With r²SCAN, we obtain for TiSn₂O₄ in P4₂/mbc a lattice thermal conductivity in its best direction at 300 K by the Boltzmann equation in r2SCAN of 5.69 W/(m K).

With r²SCAN, we obtain for CuAl₃As₂Se₂ in P4̄m2 a lattice thermal conductivity in its best direction at 300 K by the Boltzmann equation in r2SCAN of 12.36 W/(m K).

Calculations on 2H delafossite AgAlO₂ with r²SCAN yield a lattice thermal conductivity in its best direction at 300 K by the Boltzmann equation in r2SCAN of 44.91 W/(m K) and a share of the lattice thermal conductivity in r2SCAN at 300 K that is left in grains of 50 nm of 50.2 %.

Calculations on Cu3PSe4 in I-42m (temperature: 300) with r²SCAN yield a lattice thermal conductivity in its best direction at 300 K by the Boltzmann equation in r2SCAN of 3.30 W/(m K), a mean lattice thermal conductivity with one isotope of each element at 300 K by the Boltzmann equation in r2SCAN of 3.25 W/(m K), a share of the heat-carrying phonons' scattering that is by four-phonon collisions at 300 K by the Boltzmann equation in r2SCAN of 15.8 %, a free path beyond which half of the heat is carried at 300 K by the Boltzmann equation in r2SCAN of 96.9 nm, a lattice thermal conductivity along a at 300 K by the Boltzmann equation in r2SCAN of 3.30 W/(m K) and a lattice thermal conductivity along b at 300 K by the Boltzmann equation in r2SCAN of 3.30 W/(m K).